| formula | space group | theory | remark | m_h* (harmonic average over directions) [mₑ] |
|---|---|---|---|---|
| Rb₄MoS₄ | P4̄3m | PBEsol | doubtful: the gap is so narrow that the bands may be inverted | 1.950 |